Compound, System, Theory, Remark, Result
single Pd adatom on 4H-SiC(0001) with one H bonded to each top Si atom, -, transition-state theory on r²SCAN+rVV10, this method missed its lab check on barriers, single-path hopping rate in the most favourable direction at 25 °C 1.2e+09 s⁻¹; single-path hopping rate in the most favourable direction at 100 °C 5.7e+09 s⁻¹; single-path hopping rate in the most favourable direction at 250 °C 3.2e+10 s⁻¹; single-path hopping rate in the most favourable direction at 400 °C 8.5e+10 s⁻¹
aqueous [Ga(C10H13N2O8)(H2O)], "octahedral, singlet, ligand bound by 2 amine N and 3 carboxyl O, protonated at carboxyl O; ligand, in any protonation state: ethylenediaminetetraacetate", B3LYP-D4/C-PCM with no outer waters, -, largest harmonic wavenumber 3760 1/cm
Zn solute at the Σ9 (114)[1-10] STGB in fcc Ir, 0.8 solute atoms per nm², r2SCAN, this method missed its lab check; a lower structure may exist, "segregation energy at the most stable site, relative to the most stable site in bulk Ir (negative = bound) -0.48 eV"
reaction Ru(CH2CHCH2)2(cod)* → Ru(CH2CHCH2)(cod)* + CH2CHCH2* on Ru(0001) precovered with 10.1 H per nm², "1.59 nm² cell, cod: 1,5-cyclooctadiene", harmonic transition-state theory on optB88-vdW//rev-vdW-DF2, "the same calculation in rev-vdW-DF2 missed its lab check on clean surfaces' barriers; the search may have missed a lower arrangement of the layer; any barrier to entering the layer is left out; may be too fast, as any rise to the separated fragments isn't counted", "log10 of the reactive sticking probability at 300 °C, assuming no blocking by the layer 0.0"